Relaxed structures from a DFT study of As at the coincidence interface of Cu(111) with N-terminated TiN(111)

They can include metastable forms and reference structures, such as a clean host or a free molecule. Learned potentials proposed many of the starting structures, and made any amorphous part.

A periodic cell (AsCu83N36Ti27), relaxed in r2SCAN with the first 30 atoms held:
147
Lattice="7.5849 4.3791 0 -7.5849 4.3791 0 0 0 22.9093" pbc="T T T"
Ti -0.851 1.461 18.439
Ti -3.37 2.925 18.439
Ti 1.687 2.925 18.439
Ti -5.907 4.39 18.439
Ti -0.851 4.391 18.439
Ti 4.206 4.391 18.439
Ti -3.379 5.839 18.439
Ti 1.677 5.84 18.439
Ti -0.841 7.304 18.439
N -5.062 2.926 19.383
N -0.005 2.925 19.383
N 5.052 2.926 19.383
N -0.005 0.006 19.515
N -2.533 1.466 19.525
N 2.523 1.466 19.525
N -2.533 4.385 19.515
N 2.523 4.385 19.515
N -0.005 5.845 19.525
Cu -1.255 0.756 21.129
Cu -2.557 2.927 21.129
Cu 2.499 2.927 21.129
Cu -6.315 5.093 21.129
Cu -3.784 5.135 21.129
Cu -1.259 5.093 21.129
Cu 1.273 5.135 21.129
Cu 3.798 5.093 21.129
Cu -0.029 7.306 21.129
Cu -5.062 2.926 21.278
Cu -0.005 2.925 21.278
Cu 5.052 2.926 21.278
Cu -0.003 0.003 0.268
Cu -1.282 2.194 0.313
Cu 1.266 2.184 0.311
Cu 3.775 2.194 0.312
Cu -5.055 4.394 0.314
Cu -2.533 4.384 0.268
Cu 0.002 4.394 0.311
Cu 2.524 4.383 0.266
Cu 5.058 4.396 0.313
Cu -1.263 6.561 0.313
Cu 1.247 6.573 0.313
Cu 3.794 6.561 0.313
Cu -2.529 1.465 2.377
Cu -0.001 1.461 2.359
Cu 2.526 1.465 2.374
Cu -6.325 3.655 2.364
Cu -3.789 3.655 2.358
Cu -1.267 3.658 2.359
Cu 1.268 3.655 2.357
Cu 3.788 3.657 2.361
Cu 6.324 3.656 2.358
Cu -2.532 5.84 2.364
Cu -0.002 5.842 2.374
Cu 2.525 5.839 2.361
Cu -1.258 0.735 4.422
Cu 1.267 0.732 4.423
Cu -5.05 2.926 4.421
Cu -2.524 2.927 4.422
Cu 0.005 2.926 4.42
Cu 2.532 2.924 4.422
Cu 5.063 2.928 4.422
Cu -3.792 5.114 4.421
Cu -1.264 5.115 4.423
Cu 1.267 5.115 4.424
Cu 3.8 5.117 4.423
Cu 0.001 7.302 4.42
Cu -3.787 2.194 6.49
Cu -1.279 2.186 6.48
Cu 1.266 2.169 6.472
Cu -5.052 4.388 6.489
Cu -2.532 4.382 6.475
Cu -0.015 4.393 6.473
Cu 2.553 4.396 6.453
Cu 5.066 4.386 6.489
Cu -3.778 6.565 6.478
Cu -1.257 6.567 6.49
Cu 1.264 6.589 6.478
Cu -0.002 8.756 6.473
Cu -0.034 1.41 8.548
As 1.278 3.642 8.548
Cu -6.327 3.664 8.55
Cu -1.317 3.66 8.549
Cu -1.255 8.023 8.549
Cu -3.787 3.652 8.55
Cu 3.817 3.665 8.552
Cu -5.042 5.817 8.603
Cu -2.533 5.83 8.551
Cu 5.049 5.838 8.601
Cu -0.012 5.864 8.603
Cu 2.536 5.855 8.552
Cu -5.055 2.924 10.503
Cu 0.008 2.928 10.503
Cu 5.059 2.928 10.504
Cu 1.258 0.736 10.672
Cu -2.498 2.921 10.652
Cu 2.578 2.909 10.693
Cu -3.805 5.088 10.652
Cu -1.29 5.144 10.669
Cu 1.25 5.124 10.693
Cu 3.793 5.141 10.675
Cu 6.312 5.1 10.65
Cu 0.018 7.304 10.652
N -0.004 0.008 12.254
N -2.531 1.47 12.264
N 2.526 1.467 12.267
N -2.532 4.388 12.254
N 2.527 4.387 12.253
N -0.003 5.846 12.265
N -5.059 2.928 12.397
N -0.002 2.927 12.393
N 5.055 2.925 12.398
Ti 0.843 1.463 13.346
Ti -1.696 2.93 13.342
Ti -4.212 4.393 13.343
Ti 0.844 4.393 13.348
Ti 5.899 4.394 13.338
Ti -1.685 5.843 13.349
Ti 3.371 5.845 13.347
Ti 0.835 7.308 13.341
Ti 3.365 2.929 13.351
N -0.846 1.465 14.662
N -3.372 2.927 14.662
N 1.683 2.927 14.663
N -5.903 4.389 14.662
N -0.847 4.386 14.662
N 4.21 4.388 14.662
N -3.376 5.845 14.663
N 1.681 5.846 14.662
N -0.844 7.307 14.662
Ti -0.005 0.006 15.889
Ti -2.531 1.466 15.889
Ti 2.524 1.468 15.891
Ti -5.062 2.927 15.889
Ti -0.004 2.928 15.889
Ti 5.054 2.927 15.891
Ti -2.532 4.386 15.89
Ti 2.525 4.387 15.89
Ti -0.003 5.845 15.89
N 0.84 1.464 17.117
N -1.692 2.926 17.118
N 3.364 2.926 17.118
N -4.217 4.388 17.118
N 0.84 4.388 17.118
N 5.896 4.388 17.119
N -1.688 5.844 17.118
N 3.368 5.844 17.118
N 0.836 7.306 17.118

A periodic cell (AsCu83N36Ti27), relaxed in r2SCAN with the first 30 atoms held:
147
Lattice="7.5849 4.3791 0 -7.5849 4.3791 0 0 0 22.9093" pbc="T T T"
Ti -0.851 1.461 18.439
Ti -3.37 2.925 18.439
Ti 1.687 2.925 18.439
Ti -5.907 4.39 18.439
Ti -0.851 4.391 18.439
Ti 4.206 4.391 18.439
Ti -3.379 5.839 18.439
Ti 1.677 5.84 18.439
Ti -0.841 7.304 18.439
N -5.062 2.926 19.383
N -0.005 2.925 19.383
N 5.052 2.926 19.383
N -0.005 0.006 19.515
N -2.533 1.466 19.525
N 2.523 1.466 19.525
N -2.533 4.385 19.515
N 2.523 4.385 19.515
N -0.005 5.845 19.525
Cu -1.255 0.756 21.129
Cu -2.557 2.927 21.129
Cu 2.499 2.927 21.129
Cu -6.315 5.093 21.129
Cu -3.784 5.135 21.129
Cu -1.259 5.093 21.129
Cu 1.273 5.135 21.129
Cu 3.798 5.093 21.129
Cu -0.029 7.306 21.129
Cu -5.062 2.926 21.278
Cu -0.005 2.925 21.278
Cu 5.052 2.926 21.278
Cu -0.006 0.005 0.267
Cu -1.283 2.196 0.312
Cu 1.265 2.184 0.311
Cu 3.774 2.194 0.31
Cu -5.056 4.396 0.311
Cu -2.534 4.384 0.267
Cu 0 4.394 0.312
Cu 2.522 4.384 0.267
Cu 5.058 4.396 0.312
Cu -1.264 6.563 0.312
Cu 1.246 6.573 0.312
Cu 3.791 6.563 0.312
Cu -2.532 1.466 2.37
Cu -0.005 1.462 2.359
Cu 2.524 1.466 2.369
Cu -6.326 3.659 2.359
Cu -3.794 3.657 2.36
Cu -1.273 3.659 2.36
Cu 1.264 3.655 2.36
Cu 3.786 3.657 2.359
Cu 6.322 3.657 2.361
Cu -2.534 5.841 2.36
Cu -0.004 5.845 2.37
Cu 2.523 5.839 2.36
Cu -1.265 0.74 4.42
Cu 1.264 0.738 4.42
Cu -5.057 2.921 4.418
Cu -2.531 2.927 4.42
Cu -0.005 2.931 4.419
Cu 2.529 2.929 4.42
Cu 5.063 2.931 4.419
Cu -3.791 5.117 4.42
Cu -1.262 5.118 4.421
Cu 1.262 5.116 4.421
Cu 3.795 5.117 4.42
Cu 0.001 7.305 4.421
Cu -3.79 2.192 6.487
Cu -1.273 2.196 6.487
Cu 1.246 2.204 6.46
Cu 3.806 2.208 6.459
Cu -5.056 4.369 6.46
Cu -2.518 4.38 6.466
Cu 0.002 4.392 6.488
Cu 2.528 4.4 6.466
Cu 5.058 4.393 6.487
Cu 7.571 4.38 6.466
Cu -1.261 6.57 6.488
Cu 1.256 6.574 6.488
Cu -0.043 1.453 8.548
Cu -3.765 3.627 8.549
Cu -1.267 3.666 8.546
Cu 1.263 3.679 8.55
Cu 3.8 3.697 8.55
Cu 2.517 5.84 8.547
Cu -1.258 8.029 8.548
Cu 1.238 8.023 8.55
Cu -2.531 1.467 8.596
As 2.524 1.464 8.615
Cu -2.51 5.833 8.551
Cu -0.002 5.844 8.599
Cu -0.021 2.936 10.508
Cu 5.07 2.935 10.509
Cu 2.524 7.284 10.508
Cu 1.227 0.748 10.687
Cu -2.513 2.919 10.652
Cu 2.553 2.946 10.686
Cu -3.792 5.081 10.686
Cu -1.276 5.141 10.655
Cu 1.242 5.094 10.654
Cu 3.784 5.135 10.652
Cu 6.302 5.101 10.652
Cu 0.022 7.297 10.653
N -0.004 0.005 12.257
N -2.532 1.466 12.259
N 2.525 1.465 12.262
N -2.53 4.385 12.257
N 2.525 4.387 12.257
N -0.002 5.845 12.263
N -5.059 2.928 12.399
N 0 2.924 12.398
N 5.051 2.923 12.399
Ti -1.694 2.926 13.338
Ti 0.842 4.393 13.347
Ti 5.899 4.392 13.339
Ti -1.685 5.841 13.347
Ti 3.37 5.841 13.339
Ti 0.832 7.305 13.345
Ti 0.842 1.464 13.351
Ti 3.364 2.927 13.351
Ti -4.215 4.39 13.352
N -0.848 1.464 14.662
N -3.372 2.926 14.662
N 1.683 2.926 14.664
N -5.904 4.386 14.664
N -0.848 4.386 14.662
N 4.209 4.386 14.662
N -3.375 5.844 14.664
N 1.682 5.844 14.662
N -0.845 7.306 14.662
Ti -0.003 0.005 15.889
Ti -2.533 1.466 15.889
Ti 2.524 1.466 15.892
Ti -5.062 2.924 15.89
Ti -0.004 2.926 15.89
Ti 5.055 2.925 15.89
Ti -2.531 4.386 15.89
Ti 2.522 4.386 15.89
Ti -0.004 5.845 15.89
N 0.84 1.464 17.118
N -1.692 2.925 17.118
N 3.365 2.926 17.117
N -4.217 4.387 17.117
N 0.84 4.387 17.119
N 5.896 4.387 17.118
N -1.689 5.844 17.119
N 3.368 5.843 17.118
N 0.836 7.305 17.119

A periodic cell (AsCu83N36Ti27), relaxed in r2SCAN with the first 30 atoms held:
147
Lattice="7.5849 4.3791 0 -7.5849 4.3791 0 0 0 22.9093" pbc="T T T"
Ti -0.851 1.461 18.439
Ti -3.37 2.925 18.439
Ti 1.687 2.925 18.439
Ti -5.907 4.39 18.439
Ti -0.851 4.391 18.439
Ti 4.206 4.391 18.439
Ti -3.379 5.839 18.439
Ti 1.677 5.84 18.439
Ti -0.841 7.304 18.439
N -5.062 2.926 19.383
N -0.005 2.925 19.383
N 5.052 2.926 19.383
N -0.005 0.006 19.515
N -2.533 1.466 19.525
N 2.523 1.466 19.525
N -2.533 4.385 19.515
N 2.523 4.385 19.515
N -0.005 5.845 19.525
Cu -1.255 0.756 21.129
Cu -2.557 2.927 21.129
Cu 2.499 2.927 21.129
Cu -6.315 5.093 21.129
Cu -3.784 5.135 21.129
Cu -1.259 5.093 21.129
Cu 1.273 5.135 21.129
Cu 3.798 5.093 21.129
Cu -0.029 7.306 21.129
Cu -5.062 2.926 21.278
Cu -0.005 2.925 21.278
Cu 5.052 2.926 21.278
Cu -0.006 0.005 0.265
Cu -1.283 2.194 0.311
Cu 1.265 2.183 0.311
Cu 3.774 2.195 0.311
Cu -5.055 4.395 0.312
Cu -2.533 4.384 0.266
Cu 0 4.396 0.31
Cu 2.523 4.384 0.265
Cu 5.057 4.397 0.312
Cu -1.264 6.563 0.312
Cu 1.246 6.574 0.312
Cu 3.792 6.563 0.313
Cu -2.533 1.467 2.372
Cu -0.006 1.46 2.355
Cu 2.522 1.465 2.372
Cu -6.329 3.658 2.36
Cu -3.793 3.656 2.36
Cu -1.273 3.658 2.354
Cu 1.263 3.656 2.353
Cu 3.784 3.657 2.359
Cu 6.319 3.656 2.36
Cu -2.535 5.841 2.36
Cu -0.006 5.844 2.372
Cu 2.521 5.84 2.36
Cu -1.263 0.74 4.418
Cu 1.259 0.74 4.422
Cu -5.059 2.926 4.417
Cu -2.527 2.927 4.42
Cu -0.002 2.927 4.411
Cu 2.521 2.928 4.417
Cu 5.053 2.927 4.418
Cu -3.798 5.118 4.419
Cu -1.267 5.111 4.419
Cu 1.259 5.113 4.42
Cu 3.792 5.118 4.418
Cu -0.004 7.302 4.419
Cu -3.792 2.2 6.48
Cu -1.268 2.197 6.485
Cu 1.261 2.196 6.486
Cu 3.782 2.203 6.477
Cu -5.065 4.388 6.478
Cu -2.546 4.393 6.464
Cu -0.004 4.387 6.486
Cu 2.538 4.394 6.464
Cu 5.064 4.389 6.478
Cu -1.271 6.565 6.477
Cu 1.26 6.572 6.479
Cu -0.003 8.749 6.464
Cu -0.008 1.418 8.5
Cu -6.323 3.659 8.541
Cu -3.793 3.656 8.541
Cu -1.307 3.687 8.5
Cu 1.306 3.677 8.5
Cu 3.797 3.674 8.534
Cu -2.55 5.846 8.534
Cu 2.523 5.845 8.541
Cu -1.256 8.02 8.535
Cu -5.041 5.833 8.562
Cu 5.033 5.837 8.562
Cu -0.001 5.869 8.563
Cu -5.06 2.927 10.497
As -0.004 2.928 10.484
Cu 5.053 2.926 10.493
Cu 1.256 0.75 10.637
Cu -2.518 2.924 10.639
Cu 2.571 2.927 10.615
Cu -3.814 5.097 10.647
Cu 1.251 5.107 10.639
Cu 3.78 5.141 10.647
Cu 6.294 5.075 10.616
Cu -1.291 5.157 10.615
Cu 0.021 7.302 10.648
N -0.001 0.011 12.258
N -2.524 1.473 12.261
N 2.515 1.468 12.261
N -2.528 4.382 12.259
N 2.52 4.385 12.258
N 0 5.835 12.261
N -5.06 2.926 12.396
N -0.003 2.926 12.395
N 5.054 2.926 12.394
Ti 3.357 2.927 13.323
Ti -4.214 4.391 13.335
Ti 5.903 4.396 13.325
Ti -1.684 5.836 13.325
Ti 3.372 5.843 13.334
Ti 0.835 7.305 13.335
Ti 0.853 1.441 13.39
Ti -1.716 2.928 13.39
Ti 0.855 4.411 13.389
N -0.847 1.463 14.664
N -3.38 2.926 14.663
N 1.686 2.926 14.665
N -5.9 4.38 14.663
N -0.848 4.388 14.664
N 4.209 4.387 14.661
N -3.376 5.843 14.661
N 1.685 5.85 14.663
N -0.843 7.305 14.661
Ti -0.008 0.009 15.892
Ti -2.527 1.464 15.89
Ti 2.523 1.47 15.891
Ti -5.061 2.926 15.88
Ti -0.004 2.926 15.9
Ti 5.053 2.925 15.887
Ti -2.528 4.387 15.891
Ti 2.525 4.382 15.891
Ti -0.008 5.842 15.891
N 0.84 1.464 17.119
N -1.692 2.926 17.119
N 3.367 2.926 17.117
N -4.217 4.388 17.117
N 0.84 4.387 17.119
N 5.894 4.386 17.118
N -1.69 5.846 17.118
N 3.368 5.843 17.117
N 0.836 7.304 17.117

A periodic cell (AsCu83N36Ti27), relaxed in r2SCAN with the first 30 atoms held:
147
Lattice="7.5849 4.3791 0 -7.5849 4.3791 0 0 0 22.9093" pbc="T T T"
Ti -0.851 1.461 18.439
Ti -3.37 2.925 18.439
Ti 1.687 2.925 18.439
Ti -5.907 4.39 18.439
Ti -0.851 4.391 18.439
Ti 4.206 4.391 18.439
Ti -3.379 5.839 18.439
Ti 1.677 5.84 18.439
Ti -0.841 7.304 18.439
N -5.062 2.926 19.383
N -0.005 2.925 19.383
N 5.052 2.926 19.383
N -0.005 0.006 19.515
N -2.533 1.466 19.525
N 2.523 1.466 19.525
N -2.533 4.385 19.515
N 2.523 4.385 19.515
N -0.005 5.845 19.525
Cu -1.255 0.756 21.129
Cu -2.557 2.927 21.129
Cu 2.499 2.927 21.129
Cu -6.315 5.093 21.129
Cu -3.784 5.135 21.129
Cu -1.259 5.093 21.129
Cu 1.273 5.135 21.129
Cu 3.798 5.093 21.129
Cu -0.029 7.306 21.129
Cu -5.062 2.926 21.278
Cu -0.005 2.925 21.278
Cu 5.052 2.926 21.278
Cu -3.778 2.182 0.303
Cu -1.268 2.194 0.306
Cu 1.28 2.183 0.298
Cu 3.787 2.193 0.301
Cu -7.575 4.384 0.26
Cu -5.041 4.392 0.305
Cu -2.521 4.383 0.26
Cu 0.014 4.396 0.304
Cu 2.537 4.382 0.255
Cu 5.075 4.397 0.303
Cu -1.249 6.561 0.303
Cu 1.259 6.572 0.307
Cu 0.028 1.462 2.339
Cu -3.765 3.647 2.348
Cu -6.299 3.65 2.349
Cu -1.248 3.657 2.348
Cu 1.29 3.657 2.333
Cu 3.817 3.658 2.332
Cu -5.033 5.84 2.346
Cu -2.51 5.839 2.339
Cu 2.55 5.834 2.339
Cu -1.231 8.034 2.344
Cu -2.501 1.465 2.36
Cu 0.019 5.844 2.362
Cu -1.205 0.744 4.394
Cu -5.018 2.9 4.402
Cu -2.49 2.921 4.418
Cu 0.037 2.932 4.386
Cu 2.569 2.924 4.37
Cu -6.276 5.105 4.387
Cu -3.758 5.105 4.387
Cu -1.244 5.122 4.4
Cu 1.295 5.112 4.392
Cu 3.84 5.112 4.388
Cu -2.484 7.309 4.384
Cu 0.04 7.301 4.417
Cu 1.312 2.185 6.411
Cu -5.004 4.339 6.424
Cu 0.01 4.409 6.429
Cu 2.579 4.389 6.4
Cu 5.155 4.409 6.42
Cu -3.736 6.566 6.407
Cu -3.731 2.167 6.478
Cu -1.202 2.209 6.471
Cu -7.511 4.383 6.459
Cu -2.5 4.38 6.461
Cu -1.22 6.583 6.473
Cu 1.303 6.552 6.483
Cu 1.26 3.697 8.375
Cu 3.932 3.713 8.367
Cu -4.987 5.75 8.41
Cu 0.059 1.449 8.518
Cu -6.263 3.647 8.539
Cu -3.718 3.621 8.533
Cu -1.224 3.675 8.538
Cu -2.462 5.826 8.514
Cu 2.583 5.834 8.533
Cu -1.168 8.036 8.53
Cu -2.435 1.477 8.577
Cu 0.051 5.855 8.593
As 2.62 2.953 10.15
Cu -5.001 2.922 10.503
Cu 0.093 2.95 10.484
Cu 5.09 2.952 10.479
Cu -1.176 0.731 10.639
Cu -2.417 2.933 10.644
Cu -6.223 5.148 10.648
Cu -3.729 5.072 10.615
Cu -1.209 5.161 10.648
Cu 3.873 5.175 10.635
Cu 0.072 7.316 10.642
Cu 1.331 5.105 10.667
N -2.535 1.472 12.263
N -2.533 4.383 12.253
N 7.581 4.38 12.257
N -0.005 5.849 12.267
N -5.065 2.928 12.405
N -0.001 2.927 12.391
N 5.036 2.925 12.398
N 2.514 4.42 12.364
N -5.071 5.815 12.366
Ti 0.845 1.461 13.344
Ti -1.684 2.928 13.341
Ti 5.894 4.393 13.326
Ti -1.691 5.841 13.336
Ti 0.829 7.306 13.345
Ti 3.354 2.928 13.358
Ti -4.214 4.385 13.352
Ti 0.844 4.394 13.351
Ti 3.37 5.851 13.358
N -0.855 1.462 14.664
N -3.372 2.928 14.676
N 1.675 2.926 14.68
N -5.912 4.381 14.681
N -0.855 4.39 14.665
N 4.208 4.388 14.674
N -3.377 5.844 14.673
N 1.673 5.851 14.682
N -0.851 7.307 14.663
Ti -0.015 0.008 15.892
Ti -2.535 1.468 15.899
Ti 2.52 1.465 15.903
Ti -5.063 2.926 15.903
Ti -0.015 2.927 15.896
Ti 5.051 2.927 15.895
Ti -2.535 4.385 15.899
Ti 2.518 4.389 15.903
Ti -0.014 5.843 15.895
N 0.836 1.464 17.12
N -1.694 2.925 17.123
N 3.363 2.926 17.122
N -4.221 4.387 17.124
N 0.836 4.387 17.122
N 5.893 4.387 17.121
N -1.692 5.845 17.121
N 3.365 5.844 17.124
N 0.833 7.306 17.119

A slab (AsCu84N36Ti27), relaxed in r2SCAN with the first 30 atoms held:
148
Lattice="7.5849 4.3791 0 -7.5849 4.3791 0 0 0 34.14" pbc="T T F"
Ti -0.851 1.46 12.562
Ti -3.37 2.925 12.562
Ti 1.687 2.925 12.562
Ti -5.908 4.39 12.562
Ti -0.851 4.39 12.562
Ti 4.206 4.39 12.562
Ti -3.38 5.839 12.562
Ti 1.677 5.839 12.562
Ti -0.842 7.304 12.562
N -5.062 2.925 13.506
N -0.005 2.925 13.506
N 5.052 2.925 13.506
N -0.005 0.006 13.638
N -2.534 1.465 13.649
N 2.523 1.465 13.649
N -2.534 4.385 13.638
N 2.523 4.385 13.638
N -0.005 5.844 13.649
Cu -1.256 0.756 15.253
Cu -2.558 2.927 15.253
Cu 2.499 2.927 15.253
Cu -6.316 5.093 15.253
Cu -3.784 5.134 15.253
Cu -1.259 5.093 15.253
Cu 1.273 5.135 15.253
Cu 3.798 5.093 15.253
Cu -0.029 7.306 15.253
Cu -5.062 2.925 15.401
Cu -0.005 2.925 15.401
Cu 5.052 2.925 15.401
As 1.682 2.925 5.35
N 2.465 1.566 6.415
N 0.111 2.925 6.415
N 2.465 4.284 6.415
N 0.009 0.029 6.535
N -2.536 1.47 6.462
N -5.056 2.925 6.463
N 5.024 2.925 6.535
N -2.536 4.38 6.462
N 0.009 5.82 6.534
Ti -1.695 2.924 7.279
Ti -4.216 4.38 7.28
Ti 5.894 4.385 7.342
Ti -1.691 5.843 7.342
Ti 3.369 5.848 7.281
Ti 0.839 7.304 7.343
Ti 0.799 1.397 7.524
Ti 3.445 2.924 7.525
Ti 0.799 4.452 7.523
N -3.374 2.925 8.737
N -0.854 1.477 8.793
N -5.891 4.387 8.794
N -0.854 4.373 8.793
N 4.2 4.398 8.793
N -3.385 5.831 8.793
N 1.694 5.842 8.793
N -0.847 7.304 8.821
N 1.682 2.925 8.857
Ti 2.522 1.468 10.038
Ti -0.001 2.924 10.037
Ti 5.066 2.924 10.024
Ti -2.529 4.391 9.979
Ti 2.521 4.381 10.038
Ti 5.056 5.837 9.979
Ti -0.011 5.856 10.025
Ti 2.516 7.304 9.981
Ti -0.012 8.75 10.024
N 0.836 1.461 11.246
N -1.697 2.924 11.229
N 3.371 2.924 11.246
N -4.214 4.377 11.229
N 0.836 4.388 11.246
N 5.891 4.389 11.243
N -1.693 5.838 11.243
N 3.371 5.851 11.229
N 0.845 7.303 11.243
Cu -0.005 0.006 17.307
Cu -2.533 4.385 17.307
Cu 2.523 4.385 17.306
Cu -1.282 2.196 17.353
Cu 1.265 2.185 17.353
Cu 3.775 2.196 17.353
Cu -5.054 4.396 17.353
Cu 0.002 4.396 17.353
Cu 5.059 4.396 17.353
Cu -1.263 6.564 17.353
Cu 1.247 6.575 17.353
Cu 3.793 6.564 17.353
Cu -2.534 1.466 19.422
Cu -0.007 1.461 19.407
Cu 2.523 1.465 19.422
Cu -6.329 3.658 19.407
Cu -3.793 3.656 19.407
Cu -1.272 3.658 19.407
Cu 1.264 3.656 19.407
Cu 3.784 3.658 19.407
Cu 6.32 3.656 19.407
Cu -2.535 5.84 19.408
Cu -0.005 5.845 19.422
Cu 2.522 5.84 19.408
Cu -1.267 0.736 21.479
Cu 1.259 0.736 21.479
Cu -5.06 2.926 21.47
Cu -2.532 2.927 21.479
Cu -0.003 2.926 21.47
Cu 2.525 2.927 21.478
Cu 5.053 2.926 21.47
Cu -3.795 5.115 21.479
Cu -1.269 5.115 21.479
Cu 1.261 5.115 21.479
Cu 3.788 5.115 21.479
Cu -0.003 7.306 21.479
Cu -0.004 0.006 23.543
Cu -3.797 2.196 23.541
Cu -1.267 2.196 23.541
Cu 1.26 2.196 23.541
Cu 3.79 2.196 23.541
Cu -5.06 4.385 23.541
Cu -2.532 4.385 23.543
Cu -0.004 4.385 23.541
Cu 2.524 4.385 23.543
Cu 5.053 4.385 23.541
Cu -1.269 6.575 23.541
Cu 1.261 6.576 23.541
Cu -2.529 1.468 25.6
Cu -0.001 1.467 25.601
Cu 2.527 1.468 25.6
Cu -6.322 3.657 25.602
Cu -3.794 3.657 25.602
Cu -1.265 3.657 25.601
Cu 1.263 3.657 25.601
Cu 3.792 3.657 25.601
Cu 6.32 3.657 25.601
Cu -2.529 5.846 25.601
Cu -0.001 5.847 25.6
Cu 2.527 5.847 25.601
Cu -1.267 0.737 27.642
Cu 1.261 0.737 27.642
Cu -5.059 2.926 27.642
Cu -2.531 2.926 27.642
Cu -0.002 2.926 27.642
Cu 2.526 2.926 27.642
Cu 5.054 2.926 27.642
Cu -3.795 5.116 27.642
Cu -1.267 5.116 27.642
Cu 1.261 5.116 27.642
Cu 3.79 5.116 27.642
Cu -0.003 7.305 27.642

A slab (AsCu84N36Ti27), relaxed in r2SCAN with the first 30 atoms held:
148
Lattice="7.5849 4.3791 0 -7.5849 4.3791 0 0 0 34.14" pbc="T T F"
Ti -0.851 1.46 12.562
Ti -3.37 2.925 12.562
Ti 1.687 2.925 12.562
Ti -5.908 4.39 12.562
Ti -0.851 4.39 12.562
Ti 4.206 4.39 12.562
Ti -3.38 5.839 12.562
Ti 1.677 5.839 12.562
Ti -0.842 7.304 12.562
N -5.062 2.925 13.506
N -0.005 2.925 13.506
N 5.052 2.925 13.506
N -0.005 0.006 13.638
N -2.534 1.465 13.649
N 2.523 1.465 13.649
N -2.534 4.385 13.638
N 2.523 4.385 13.638
N -0.005 5.844 13.649
Cu -1.256 0.756 15.253
Cu -2.558 2.927 15.253
Cu 2.499 2.927 15.253
Cu -6.316 5.093 15.253
Cu -3.784 5.134 15.253
Cu -1.259 5.093 15.253
Cu 1.273 5.135 15.253
Cu 3.798 5.093 15.253
Cu -0.029 7.306 15.253
Cu -5.062 2.925 15.401
Cu -0.005 2.925 15.401
Cu 5.052 2.925 15.401
As -4.218 4.385 5.31
N -4.993 3.043 6.425
N -2.67 4.385 6.424
N -4.993 5.726 6.425
N 0.007 0.006 6.481
N -2.539 1.475 6.481
N -0.012 2.913 6.483
N 5.046 2.915 6.482
N 2.537 4.384 6.483
N -0.012 5.856 6.483
Ti 0.826 1.46 7.319
Ti -1.689 2.912 7.319
Ti 3.376 2.932 7.32
Ti 0.838 4.384 7.317
Ti 5.895 4.384 7.334
Ti 3.376 5.836 7.319
Ti -1.689 5.857 7.32
Ti 0.826 7.309 7.318
Ti -4.219 4.384 7.816
N -0.849 1.463 8.784
N -3.362 2.904 8.837
N 1.689 2.913 8.784
N -5.929 4.386 8.837
N -0.862 4.386 8.785
N 4.209 4.386 8.784
N -3.364 5.865 8.837
N 1.687 5.856 8.784
N -0.847 7.305 8.783
Ti -2.542 1.48 9.991
Ti 0.001 2.933 9.983
Ti -7.571 4.383 9.991
Ti 2.513 4.384 9.982
Ti 0.001 5.835 9.982
Ti -2.542 7.287 9.993
Ti 2.511 1.488 10.054
Ti -2.506 4.385 10.053
Ti 2.511 7.281 10.053
N 0.825 1.467 11.243
N -1.681 2.913 11.242
N 3.37 2.938 11.242
N 0.838 4.383 11.229
N 5.895 4.385 11.233
N 3.37 5.831 11.243
N -1.679 5.854 11.243
N 0.825 7.299 11.243
N -4.218 4.384 11.255
Cu -0.005 0.005 17.307
Cu -2.533 4.384 17.306
Cu 2.523 4.385 17.307
Cu -1.281 2.196 17.353
Cu 1.265 2.184 17.353
Cu 3.775 2.195 17.353
Cu -5.055 4.395 17.353
Cu 0.002 4.395 17.353
Cu 5.059 4.396 17.352
Cu -1.263 6.563 17.353
Cu 1.247 6.574 17.353
Cu 3.793 6.563 17.353
Cu -2.534 1.464 19.422
Cu -0.007 1.46 19.408
Cu 2.523 1.465 19.422
Cu -6.329 3.657 19.408
Cu -3.793 3.656 19.407
Cu -1.273 3.657 19.407
Cu 1.264 3.656 19.407
Cu 3.784 3.657 19.407
Cu 6.32 3.656 19.407
Cu -2.535 5.839 19.408
Cu -0.006 5.844 19.422
Cu 2.522 5.839 19.408
Cu -1.267 0.735 21.479
Cu 1.259 0.734 21.479
Cu -5.06 2.925 21.47
Cu -2.532 2.925 21.478
Cu -0.003 2.925 21.47
Cu 2.525 2.926 21.479
Cu 5.053 2.925 21.47
Cu -3.796 5.114 21.479
Cu -1.269 5.114 21.48
Cu 1.261 5.114 21.479
Cu 3.788 5.114 21.479
Cu -0.004 7.305 21.479
Cu -0.004 0.004 23.543
Cu -3.797 2.195 23.542
Cu -1.267 2.195 23.541
Cu 1.259 2.195 23.541
Cu 3.789 2.195 23.541
Cu -5.061 4.383 23.542
Cu -2.533 4.383 23.543
Cu -0.004 4.383 23.542
Cu 2.524 4.384 23.543
Cu 5.052 4.383 23.541
Cu -1.269 6.574 23.542
Cu 1.261 6.574 23.541
Cu -2.53 1.466 25.601
Cu -0.001 1.466 25.602
Cu 2.527 1.466 25.601
Cu -6.322 3.655 25.602
Cu -3.794 3.655 25.602
Cu -1.265 3.655 25.602
Cu 1.263 3.655 25.602
Cu 3.791 3.655 25.602
Cu 6.319 3.655 25.602
Cu -2.53 5.845 25.601
Cu -0.001 5.845 25.601
Cu 2.527 5.845 25.602
Cu -1.267 0.735 27.642
Cu 1.261 0.735 27.642
Cu -5.059 2.924 27.643
Cu -2.531 2.924 27.642
Cu -0.003 2.924 27.643
Cu 2.525 2.924 27.643
Cu 5.054 2.924 27.642
Cu -3.796 5.114 27.642
Cu -1.267 5.114 27.642
Cu 1.261 5.114 27.642
Cu 3.789 5.114 27.642
Cu -0.003 7.303 27.642
